DFT results

compound  space group  system  theory  result
Ti2VSi2  P4/mbm  +1% uniaxial strain along [110]  HISS  calculated electronic band gap 0.00 eV
Ca$_2$SbH  P4/nmm, #129  -  DFT (PBEsol)  elastic constant C$_{13}$ 16.31 GPa; elastic constant C$_{33}$ 119.3 GPa; elastic constant C$_{44}$ 26.06 GPa; isotropic Poisson ratio (VRH) 0.202; longitudinal wave velocity of the polycrystalline aggregate 4.855 km/s; S-wave velocity of the polycrystalline material 2.965 km/s
ZrSn$_2$S$_2$Se$_4$  C2/m, #12  -  PET-OMAD-S+D3(BJ) (machine-learned potential)  formation energy from the elements -0.71 eV per atom
CdZn$_4$SeTe$_4$  Imm2, #44  -  DFT (r2SCAN)  lowest zone-centre optic mode frequency (negative when imaginary) 41.52 cm⁻¹; one-third of the trace of the high-frequency dielectric tensor 7.583; orientationally averaged refractive index in the long-wavelength limit 2.754
Rh$_2$CuAl$_3$  P4/mmm, #123  -  LAK  DOS within ~0.2 eV of E$_F$ 0.228 states/eV per atom
W$_4$TiN$_5$  P$\bar{6}$m2, #187  -  MACE-MPA-0 (machine-learned potential)  lowest zone-centre optic mode frequency (negative when imaginary) 61.22 cm⁻¹
ZnGa$_2$GeO$_6$  P$\bar{3}$m1, #164  -  PET-MAD-S 1.6+D3(BJ) (machine-learned potential)  elastic constant C$_{44}$ 29.06 GPa; isotropic Poisson ratio (VRH) 0.267
LuClI$_2$  P2$_1$/m, #11  -  PET-OMat-S+D3(BJ) (machine-learned potential)  modulus of rigidity (Hill average) 8.37 GPa; E$_{Hill}$ 21.29 GPa; frequency of the highest optical mode at Γ in the computed cell 229.5 cm⁻¹; isotropic Poisson ratio (VRH) 0.271
PtTeSe  P2/m, #10  -  HSE06+D3(BJ)  calculated electronic band gap 0.00 eV
CaLaPt$_4$  F$\bar{4}$3m, #216  -  DFT (r2SCAN)  DOS within ~0.2 eV of E$_F$ 0.711 states/eV per atom; Drude plasma energy ħω_p averaged over directions 4.564 eV; (ρλ)_avg over directions 11.58 10⁻¹⁶ Ω m²
GeSi$_3$  P$\bar{6}$m2, #187  -2% biaxial strain in the (0001) plane  r2SCAN-L  mean atomic volume 19.9 Å³/atom
HgZn$_2$Te$_3$  P3m1, #156  -  PET-OMat-S (machine-learned potential)  mean atomic volume 31.9 Å³/atom
MgMoRh$_2$  P4/mmm, #123  -  HISS  DOS within ~0.2 eV of E$_F$ 0.506 states/eV per atom
SbTeI  P3m1, #156  -  PET-OMat-S+D3(BJ) (machine-learned potential)  frequency of the highest optical mode at Γ in the computed cell 181.5 cm⁻¹
V2S3  R-3c  at 4 GPa  r2SCAN+rVV10  DOS within ~0.2 eV of E$_F$ 0.505 states/eV per atom
CuAlSe2  P42/m  -  DFT (r2SCAN)  formation energy from the elements -0.64 eV per atom